Calculated properties

compound, space group, theory, volume [Å³/atom]
In2AuSb3, P-3m1, r2SCAN, 26.7